Calculated properties

Task: estimate the DFT-r2SCAN result for the (10-12) surface of BeWO4 in P3121.
Answer: ionization energy 7.9 eV

Task: estimate the DFT-r2SCAN result for Sc5Ir4Ga in Cmmm, No. 65 (species: O2).
Answer: energy given off on taking up O2 12.07 eV per molecule and mass that the first step takes up as O2 1.4 %

Q: What does r2SCAN+rVV10 give for Rb2SrSb4O12 in R-3, No. 148?
A: The bulk modulus is 88 GPa.

Task: estimate the DFT-r2SCAN result for GdAl23Si6O48 in Pm, No. 6 (remark: the magnetic order is undecided).
Answer: largest atomic moment 6.75 μB, magnetisation 0.11 T and lead of parallel spins over the best other order 0.0 meV per magnetic atom

Q: What does DFT-r2SCAN give for MnCoPdSn in F-43m, No. 216?
A: The shear modulus is 58 GPa and the Young's modulus is 154 GPa.

Q: What does DFT-HSE06 give for CsAg in Fm-3m, No. 225?
A: The theoretical least direct gap is 1.24 eV and the theoretical band gap with spin-orbit coupling is 1.24 eV.

Task: estimate the r2SCAN+rVV10 result for MgBe3Po2Te2 in P-4m2, No. 115.
Answer: shear modulus 27 GPa and Young's modulus 68 GPa

Task: estimate the r2SCANh result for Sr2GeVO6 in I4/mmm.
Answer: energy of formation -2.8 eV/atom

Q: What does r2SCAN+U give for FeTaO4 in C2/m, No. 12?
A: The shear modulus is 65 GPa and the Young's modulus is 175 GPa.

Q: What does DFT-r2SCAN give for InNbN2 in P6_3/mmc, No. 194?
A: The density is 8.48 g/cm³, the energy above competing phases is 257 meV/atom and the cohesive energy is 5.08 eV/atom.

Task: estimate the DFT-r2SCAN result for KOH in P2_1/c, No. 14.
Answer: shear modulus 11 GPa and Young's modulus 29 GPa

Task: estimate the the study of a defect in HSE06 (with r2SCAN's lattice and size correction) result for a F-on-O substitution (F_O) in Ba3Sr3Be2O8 in C2, No. 5.
Answer: defect's deepest level by HSE06, from the nearer band edge 0.23 eV and dopant donor level below the conduction-band bottom, by HSE06 0.23 eV